Computed values

| compound | space group | system | theory | remark | result |
|---|---|---|---|---|---|
| HfO2 | Pca21 | C on O's site next to Si on Hf's site, charge -1, spin 1/2, on the O site with 4 Hf at a mean 2.18 Å, about C1 symmetry, nucleus: Hf with 6 O at 2.04 to 2.35 Å and 1 C at 2.33 Å, 2.33 Å from the atom with the most spin | r2SCAN on HSE06 geometries | this charge is never the stable one; the electron may be partly the host's own | Voronoi spin population of the atom 0.041 electrons |
| glassy Na2Si2O5 | - | reaction Si-O + HF → Si-F + H-O of one molecule with one Si-O bond, scission of a representative 1.67 Å bond, with 4 O around the attacked silicon and 2 Si subtending 128° at the leaving oxygen | transition-state theory on r2SCAN+rVV10 | not checked against measurements; a learned potential made the glass; other bonds change too; may be several orders of magnitude too high; the search is unsure in glasses with a metal; the highest of 2 saddles; rough, as the saddle's unstable mode wasn't resolved; no tunnelling or back reaction | log10 of the number of reactions per bond per second at 25 °C when equilibrated with the gas at 1 bar -15.7 |